First-principles data

Within PBEsol, the (010) surface plane of ordered GaP0.5As0.25Sb0.25 (Cm) (d_slab = 4.0 Å) is found to have an electron affinity χ of 3.74 eV. Within PBE, the (010) surface plane of diaspore (HAlO2) (Pnma) (d_slab = 5.7 Å) (remark: doubtful: it includes the strain energy of another functional's geometry) is found to have a surface formation energy of 1.32 J m⁻². Experimentally, HAlO2 (boehmite, Cmcm) has a mean surface energy of 0.5 J/m².